rhombohedral MoAsI (R3m), 2D form, layer count 1 / DFT (LDA) (remark: doubtful) / electron affinity 5.47 eV
tetragonal CrSi$_{2}$ (chromium disilicide) (I4/mmm), (110) surface, 4.3-Å-thick slab / DFT-PBE (remark: doubtful) / average DOS within approximately ±0.2 eV of the Fermi level 0.933 states/eV per atom
ZnO, (10-10) film, about 11 Å thick, with Cd for the outermost Zn / optB88-vdW / VBM depth below vacuum 5.31 eV
rhombohedral Ta$_{3}$HfC$_{4}$ (R$\bar{3}$m), V$_{\mathrm{Hf}}^{0}$, pure-element reservoirs, 32-atom supercell / PET-OMAD-S (machine-learned potential) / formation energy E$_{f}$ 6.36 eV
NaLaO$_{2}$ (sodium lanthanum oxide), (110)-oriented slab, ~8 Å thick / DFT-r2SCAN / VBM depth below vacuum 3.48 eV
Bi2CoAlO6 (Pmm2) / DFT (LDA) (remark: not the ground state) / maximum local spin moment 2.859 μ_B
trigonal Al$_{2}$Ga$_{4}$N$_{5}$P (P3m1), Sn$_{\mathrm{Al}}$ (next to 4 N), 1 out of 8 / DFT-PBE / average DOS within approximately ±0.4 eV of the Fermi level 0.072 states/eV per atom
sinoite (disilicon dinitride oxide), Sb$_{\mathrm{Si}}$, 1 out of 12 / WC / computed maximum bandgap in the neighbourhood of the Fermi energy 2.231 eV / computed occupied-unoccupied gap 0.469 eV
monoclinic NiPdGeSi (P2$_{1}$/m), (001) surface, 6.0-Å-thick slab / DFT (LDA) (remark: doubtful: it includes the strain energy of another functional's geometry) / surface energy 1.58 J m⁻²
zincblende SiSn, (110) surface, H-capped slab of thickness 12.7 Å / LAK (remark: doubtful: it includes the strain energy of another functional's geometry) / surface energy referenced to the bulk and molecular H$_{2}$ 0.222 J m⁻²
monoclinic SnVS$_{4}$ (P2/m), Sb$_{\mathrm{Sn}}$, 1 out of 4 / DFT (LDA) (remark: not the ground state) / average DOS within approximately ±0.4 eV of the Fermi level 0.530 states/eV per atom / total magnetization of the cell 0.009 μ_B / maximum local spin moment 0.666 μ_B
Ca2Cl3Br (P-6m2), (11-20) surface, 7.1 Å film / DFT-PBEsol / average nearest-neighbor distance ⟨d$_{NN}$⟩ 2.636 angstrom / film thickness t from the outermost nuclear positions 6.113 angstrom / closest atom–atom distance 2.541 angstrom
3R-molybdenum diselenide / PET-OMat-S+D3(BJ) (machine-learned potential) / V/N 19.7 A^3/atom
InAl6 (C2/m), (100) surface, 14.2 Å film / PBE+D2 (remark: doubtful: it includes the strain energy of another functional's geometry) / surface energy 1.08 J m⁻²
monoclinic Al$_{3}$In$_{3}$As$_{5}$Sb (Cm) / DFT-PBE / ΔH$_{f}$ -0.30 eV atom⁻¹
hexagonal IrMn$_{3}$ (P6$_{3}$/mmc), Mn$_{\mathrm{Ir}}^{0}$, in the iridium-rich limit, using a cell of 24 atoms / DFT-PBE (remark: doubtful: the run may have ended in a false, metastable or unconverged electronic or spin state) / formation energy E$_{f}$ 1.23 eV
LiAg (R-3m), In substituting for Li, 1 in 16 / PET-OMat-S (machine-learned potential) / substitutional energy -0.13 eV
In3AsSb2 (P3m1), (11-20) surface, 6.8 Å film / DFT (LDA) / electron affinity 4.57 eV
L21 InAu$_{2}$Lu / DFT-PBE / average DOS within approximately ±0.4 eV of the Fermi level 0.374 states/eV per atom
BiSbTe3 (R3m), sheet, 2 layers / PBE+D3 / VBM depth below vacuum 4.85 eV
GeSi5 (P3m1), neutral Si vacancy (site 3 of 10), 48-atom cell / DFT-PBE / average outward movement of the atoms coordinating the defect site 0.413 angstrom / largest displacement magnitude among host-lattice atoms 0.674 angstrom
rhombohedral YLiNCl (R3m), (11$\bar{2}$0) surface, 3.5-Å-thick slab / DFT-PBEsol / VBM depth below vacuum 3.70 eV
rocksalt calcium telluride, (001) surface, 18.9-Å-thick slab / DFT-PBEsol / average nearest-neighbor distance ⟨d$_{NN}$⟩ 3.122 angstrom / film thickness t from the outermost nuclear positions 15.92 angstrom / closest atom–atom distance 3.070 angstrom
RuCoCu2 (P3m1), (11-20) surface, 3.9 Å film / DFT-PBEsol / net spin moment 0.52 μB/atom